First-principles data

| crystal | space group | functional | remark | net magnetic moment [μB per atom] |
|---|---|---|---|---|
| PtTa2S6 | C2/m | r2SCAN | - | 0.0 |
| OsPtAl2 | P4/mmm | r2SCAN | - | 0.0 |
| Li2CoAlO4 | P-3m1 | r2SCAN | - | 0.0 |
| NdSn2Sb2 | Fmmm | r2SCAN+rVV10 | 4f moments left out | 0.0 |
| BaZnS2 | Pnma | PBE | - | 0.0 |
| Cs2SrBi3 | P63/mmc | PBE | - | 0.0 |
| CsGdO2 | P63/mmc | PBE | - | 0.0 |
| CuGe4P3 | Pc | r2SCAN | - | 0.0 |
| M'-type yttrium tantalate | - | r2SCANh | - | 0.0 |
| FeAu3Cl6 | R-3 | r2SCAN+rVV10 | - | 0.0 |
| γ-gallium | - | r2SCAN | - | 0.0 |
| CsRbK2O2 | Pmn21 | r2SCAN | - | 0.0 |
| NaTaO2(TeO3) | C2/m | r2SCAN | - | 0.0 |
| RbLiCu2S3 | P42/mmc | r2SCAN | - | 0.0 |
| C5H5NCl2 | Cm | r2SCAN+D4 | - | 0.0 |
| HoScO2Br2 | Pmma | r2SCAN+rVV10 | 4f moments left out | 0.0 |
| C2H4O2Se | P-1 | r2SCAN+D4 | - | 0.0 |
| NbRuB | Pmma | r2SCAN | - | 0.0 |
| manganese oxyhydroxide (MnO(OH)) | Pnma | r2SCAN+rVV10 | - | 0.0 |
| KGaCr2O8 | C2/m | r2SCAN | - | 0.0 |
| Ta2V3B4 | P-6m2 | r2SCAN | - | 0.0 |
| Cs2OsBrClF4 | Fmm2 | r2SCAN+rVV10 | - | 0.0 |
| Mn2CrReO6 | R3 | r2SCAN+U | the magnetic order is undecided | 0.5 |
| GaMoO3 | C2/m | r2SCAN+U+rVV10 | - | 0.0 |
| Ba2CuNiO4 | I-42m | PBE | - | 0.1 |
| fcc rhodium monohydride | - | r2SCAN | - | 0.4 |
| CsYMo2O8 | P-3m1 | HSE06 | - | 0.0 |
| Be2(BO3)Br | C2 | r2SCAN+rVV10 | - | 0.0 |
| La2C | R-3m | r2SCAN+rVV10 | - | 0.0 |
| Fr2GeRnF6 | I4/mmm | r2SCAN+rVV10 | - | 0.0 |
| Dy3CdC | Pm-3m | r2SCAN+rVV10 | 4f moments left out | 0.2 |
| BaRhO3 | P63/mmc | r2SCAN | the magnetic order is undecided | 0.1 |